Task: estimate the PET-MAD-S 1.6 (machine-learned potential) result for rock-salt carborundum (space group Fm-3m).
Answer: energy relative to the R3m structure 796.7 meV/atom